DFT results

Compound; Symmetry; System; Theory; Remark; Result
alpha-AgGaO2; R-3m; +1.6% axial strain along [0001] at fixed cross-section; PBEsol; doubtful; hole effective mass (harmonic mean over directions) 0.669 mₑ
SnTeSe; Pmn21; -; PBEsol; -; average volume per atom 30 Å3/atom
Ta3MoN2; P3m1; -1.5% (0001) biaxial strain; rMS-RPBEl; -; average volume per atom 13 Å3/atom
Al5PAs4; R-3m; +3.6% axial strain along [0001] at fixed cross-section; r²SCAN+D3(BJ); -; theoretical bandgap 0.0 eV
Pd6CoIn2; C2/m; -; PET-OMat-S (machine-learned potential); -; formation energy from the elements -0.3 eV/atom
HgZn7S7Se; P3m1; -; r2SCAN; -; average volume per atom 21 Å3/atom
CoPt2Zn; P4mm; -; LDA; -; magnetization M 0.4 Bohr magnetons per atom
CoAl6Ge2; P-6; -; PBEsol; -; density of electronic states g(E) within roughly 0.2 eV on either side of the Fermi level 0.327 states/eV per atom